First-principles data

Calculations on an O atom (bonded to 1 In, 2 Ga and 1 Zn at 1.86 to 2.18 Å) in In-Ga-Zn oxide (amorphous, 2:2:1 metal atomic ratio) (pristine, quenched model 1) with r2SCAN with semicore states (remark: such values missed their lab check; a learned potential made the glass) yield a NQCC C_Q for ¹⁷O of -3.33 MHz.